When RhH(CO)4* dissociation into RhH(CO)3* and CO* on Rh(111) is calculated with r²SCAN+rVV10//rev-vdW-DF2 (remark: the same calculation in rev-vdW-DF2 missed its lab check; the barrier may be far too high, as the path may not begin at the reactant's lowest pose; it probably has a faster way to split; the slab's lower magnetic state isn't used), the apparent activation energy relative to the gas-phase reactant is -4.15 eV. We ran optB88-vdW//rev-vdW-DF2 on the reaction Ru(EtCp)(dmpd)* → Ru(cyclo[C(CHCH3)CHCHCHCH])(dmpd)* + H* on Ru(0001) precovered with 5.0 O per nm² (1.59 nm² cell, dmpd: 2,4-dimethylpentadienyl) (remark: the same calculation in rev-vdW-DF2 missed its lab check on clean surfaces' barriers; the barrier may be too high, as the path starts above the reactants' lowest state; any barrier to entering the layer is left out) and found that its apparent activation energy relative to the gas-phase reactant is -0.75 eV. We ran r²SCAN+rVV10//rev-vdW-DF2 on HCOOH* → HCO* + OH* on Mo(110) precovered with 5.3 Br atoms/nm² (1.12 nm² cell) (remark: the same calculation in rev-vdW-DF2 missed its lab check on clean surfaces' barriers; the layer rearranges into a higher form than its reference, and a lower one may exist; any barrier to entering the layer is left out) and found that its apparent activation energy relative to the gas-phase reactant is -1.02 eV. When the surface dissociation step SiH2Cl2* + * → SiH2Cl* + Cl* on Ni/Si-terminated NiSi(111) is calculated with RPBE//rev-vdW-DF2 (remark: the saddle is mainly another motion than the bond's breaking; further bonds break past the saddle), the apparent activation energy relative to the gas-phase reactant is 0.72 eV. We ran RPBE//rev-vdW-DF2 on the reaction HCl* → Cl* + H* on Si-terminated tetragonal MoSi2(112) precovered with 3.2 CH per nm² (1.24 nm² cell) (remark: any barrier to entering the layer is left out) and found that its apparent activation energy relative to the gas-phase reactant is 0.08 eV. We ran optB88-vdW//rev-vdW-DF2 on the reaction SiI2* → SiI* + I* on Si-terminated C54-TiSi2(111) precovered with 17.6 Si per nm² (1.36 nm² cell) (remark: the same calculation in rev-vdW-DF2 missed its lab check on clean surfaces' barriers; the layer has a lower arrangement that the search missed; the surface itself rearranges; the layer rearranges into a lower form than its reference; the search may have missed a lower arrangement of the layer) and found that its apparent activation energy relative to the gas-phase reactant is -2.68 eV. When SiHCl3* dissociation to SiCl3* and H* on the Co/Si-terminated CoSi(100) surface at a preadsorbed O coverage of 7.7 nm⁻² (1.17 nm² cell) is calculated with r²SCAN+rVV10//rev-vdW-DF2 (remark: the same calculation in rev-vdW-DF2 missed its lab check on clean surfaces' barriers; the layer has a lower arrangement that the search missed; the surface itself rearranges; the energy of spin polarization is rev-vdW-DF2's; counts from the reactant's rearranged layer; the barrier may be too low, as DFT didn't follow the whole path; the slab's lower magnetic state isn't used), the apparent activation energy relative to the gas-phase reactant is -0.72 eV. When the reaction AlH(CH3)2* → Al(CH3)2* + H* on Al-terminated θ-CuAl2(001) precovered with 2.2 acac per nm² (1.83 nm² cell, acac: acetylacetonate) is calculated with rev-vdW-DF2 (remark: this method missed its lab check on clean surfaces' barriers; the layer has a lower arrangement that the search missed; the surface itself rearranges; counts from the reactant's rearranged layer), the apparent activation energy relative to the gas-phase reactant is -0.91 eV. We ran RPBE//rev-vdW-DF2 on the elementary step SiH3Cl* + * → SiH2Cl* + H* on CoSi2(111) with Si termination (remark: DFT didn't follow the whole path) and found that its apparent activation energy relative to the gas-phase reactant is 0.54 eV. When the reaction Ir(EtCp)(cod)* → Ir(EtCp)* + cod* on Ir(111) precovered with 5.0 O per nm² (1.61 nm² cell, cod: 1,5-cyclooctadiene) is calculated with rev-vdW-DF2 (remark: this method missed its lab check on clean surfaces' barriers; the barrier may be too high, as the path starts above the reactants' lowest state; any barrier to entering the layer is left out; DFT didn't follow the whole path), the apparent activation energy relative to the gas-phase reactant is 0.29 eV. When the surface reaction SiF3CH3* → SiF2CH3* + F* on the Si-terminated MnP-type RhSi(011) surface (axes b < a < c) is calculated with RPBE//rev-vdW-DF2, the apparent activation energy relative to the gas-phase reactant is 1.22 eV. We ran RPBE//rev-vdW-DF2 on the reaction Al(CH3)2Cl* → Al(CH3)Cl* + CH3* on Al/Co-terminated CoAl(110) precovered with 1.9 (EtCp) per nm² (1.6 nm² cell) and found that its apparent activation energy relative to the gas-phase reactant is 0.38 eV. When Al(Me-amd)(CH3)2* → Al(Me-amd)(CH3)* + CH3* on the Al/Ni-terminated NiAl(110) surface (Me-amd: N,N'-dimethylacetamidinate) is calculated with RPBE//rev-vdW-DF2, the apparent activation energy relative to the gas-phase reactant is 0.61 eV.